## AuCa26S27 in I4/mmm
r2SCAN meta-GGA results
mean atomic volume: 23.0 Å³ per atom

## MgZnTe2 in I-42d
r2SCAN+rVV10 results
ρ: 4.64 g/cm3
signed distance to the hull of all other phases (positive above): 15 meV per atom
atomisation energy per atom: 2.88 eV/atom